Computed values

* rock-salt ZrC in Fm-3m, (100) surface: the study of adsorption in BEEF-vdW (on RPBE's structures) spread of the adsorption energy of H over BEEF-vdW's ensemble 0.11 eV